* Nb4N3 (I4/mmm), Ir_{Nb}, lowest-energy inequivalent site: PBEsol on r2SCAN geometries (remark: not checked against measurements) Ir impurity formation energy, referenced to bulk Ir and bulk Nb 3.18 eV